| compound | space group | case | theory | surface energy [J/m²] |
|---|---|---|---|---|
| Pb2CuBS4 | I-4, tetragonal | (100) slab | r²SCAN | 0.11 |